Calculated properties

Calculations on a (110) slab of ordered NiGa₀.₈Al₀.₂ (space group P4/mmm, No. 123) (8.2 Å film) with vdW-DF2 (remark: doubtful) yield a density of states within about 0.2 eV of the Fermi level of 0.557 states/eV per atom. With r²SCAN, we obtain for a (110) slab of VWFe₂ (space group P4/mmm, No. 123) (7.8 Å film) a density of states within about 0.2 eV of the Fermi level of 0.917 states/eV per atom. With MS-B86bl, we obtain for ScHfCu (space group I4mm, No. 107) a density of states within about 0.2 eV of the Fermi level of 1.362 states/eV per atom and a mean Fermi velocity of 2.214 10⁵ m/s. Calculations on a (110) slab of YPdAuIn (space group F-43m, No. 216) (9.6 Å film) with vdW-DF3-opt2 yield a density of states within about 0.2 eV of the Fermi level of 0.620 states/eV per atom. Calculations on the (100) surface of Pt2GeSi (space group Pmma) (7.3 Å film) with PBEsol yield a density of states within about 0.2 eV of the Fermi level of 0.275 states/eV per atom. Calculations on a (100) slab of Ir₂Co (space group C2/m, No. 12) (18.6 Å film) with r²SCAN yield a density of states within about 0.2 eV of the Fermi level of 0.997 states/eV per atom, a spin polarisation near the Fermi level of -9.07 % and a largest spin moment on one atom of 2.130 μB. Calculations on a (10-11) slab of In₆Al₇ (space group R-3m, No. 166) (9.5 Å film) with PBEsol yield a density of states within about 0.2 eV of the Fermi level of 0.432 states/eV per atom. Calculations on a (100) slab of HfTi₂C (space group Cmmm, No. 65) (11.4 Å film) with PBEsol yield a density of states within about 0.2 eV of the Fermi level of 1.049 states/eV per atom. Calculations on Pd₃Ni (space group P6₃/mmc, No. 194) with r²SCAN (remark: doubtful: the cells may be in different spin or electronic states, so their differences needn't come from the stated change) yield a density of states within about 0.2 eV of the Fermi level of 1.486 states/eV per atom and a spin polarisation near the Fermi level of -80.85 %. Calculations on a (100) slab of ordered CdS₀.₅Se₀.₅ (space group Pmmn, No. 59) (5.8 Å film) with r²SCAN yield a density of states within about 0.2 eV of the Fermi level of 0.225 states/eV per atom. With r²SCAN, we obtain for a (101) slab of BaMgCu (space group P4/nmm, No. 129) (7.8 Å film) a density of states within about 0.2 eV of the Fermi level of 0.709 states/eV per atom. With HSE06, we obtain for the (11-20) surface of Y2BiTe (space group R-3m) (8.7 Å film) a density of states within about 0.2 eV of the Fermi level of 0.519 states/eV per atom.